Computed values

1. ionizing electron–Te(OH)2 collision producing Te(OH) + OH⁺ + 2e in the gas phase: ωB97M-V//ωB97X-D3(BJ) (remark: not checked against measurements) 0 K thermochemical limit for the reaction 15.79 eV
2. Cl-loss channel forming RhOCl⁻ in DEA to gaseous RhOCl2: B2GP-PLYP-D3(BJ)//ωB97X-D3(BJ) (remark: not checked against measurements) 0 K thermochemical limit for the reaction 0.12 eV
3. amorphous phase of InGaZnO4 (270 K/ps quench), O atom (bonded to 1 In, 1 Ga and 1 Zn; 2.11 Å from the defect) at interstitial H (charge -1; as a hydroxyl; nearest metals Zn at 2.4 Å, Zn at 2.5 Å, Ga at 2.5 Å, Zn at 2.9 Å and Zn at 3.1 Å): DFT-r2SCAN (remark: such values missed their lab check; a learned potential made the glass; metals trap two of the electrons, and in HSE06 such forms are almost never as stable as charge +1) NQCC C_Q for ¹⁷O -3.66 MHz, asymmetry ηQ of the quadrupole coupling tensor 0.40
4. dissociation of adsorbed CH3N(CH3)CH2CN(CH)CH3 into adsorbed CH3N(CH2)CH2CN(CH)CH3 and H on the Al/Co-terminated CoAl(110) surface: harmonic transition-state theory on rev-vdW-DF2 (remark: this method missed its lab check on barriers) log10(kf/s⁻¹) at 200 °C 7.4, log10(kf/s⁻¹) at 300 °C 8.4, log10(kf/s⁻¹) at 400 °C 9.1, log₁₀(k_−1/s⁻¹), reverse step, per site with θ = 1 for each reacting adsorbate, T = 300 °C 3.5
5. Si(001)/Si4O5N2 interface, Si dangling bond (backed by three Si, a model of the Pb1 centre) near the interface, 1.0 Å into the Si from interface 2, total charge 0, reaction: Si• + H2 → Si-H + H: r2SCAN+rVV10 (remark: one path at one site in one model; the released atom ends up bonded, not free; the same calculation in HSE06 missed its lab check) energy of the initial state with respect to the neutral dangling bond plus free H2 0.26 eV, TS energy referenced to the separated reactants, neutral dangling bond and gas-phase H2 1.20 eV, formation energy of the final state from the neutral dangling bond and gas-phase H2 0.73 eV, energy of the separated products relative to the separated reactants 1.29 eV
6. Hf-substituted perovskite SrTiO3 (1 Hf on Ti sites per 4 formula units), (111) film at +2% biaxial strain, space group P1: r2SCAN+rVV10 (remark: not checked against measurements; for one orientation of the dopants) maximum displacement of oxygen atoms from their ideal sites 0.34 Å
7. elementary step SiHN(C(CH3)(NCH(CH3)2))(CH(CH3)2)* → SiN(C(CH3)(NCH(CH3)2))(CH(CH3)2)* + H* over CoSi2(111) with Si termination: harmonic transition-state theory on optB88-vdW//rev-vdW-DF2 (remark: the same calculation in rev-vdW-DF2 missed its lab check on barriers) log10(kf/s⁻¹) at 200 °C 2.7, log10(kf/s⁻¹) at 300 °C 4.5, log10(kf/s⁻¹) at 400 °C 5.8, log₁₀(k_−1/s⁻¹), reverse step, per site with θ = 1 for each reacting adsorbate, T = 300 °C 1.3
8. OH-terminated amorphous HfO2 (6.7 OH nm⁻²), reaction Si(nBu)(OH)3 → Si(nBu)(OH)2* + OH* (Si(nBu)(OH)3 = butyltrihydroxysilane), 1.19 nm² cell: ωB97M-V//r2SCAN+rVV10 (remark: r2SCAN+rVV10 missed its lab check on barriers; one patch of a glass that a learned potential made; other bonds change too) activation energy Ea referenced to the adsorbed state 0.77 eV, TS energy relative to separated reactants -1.20 eV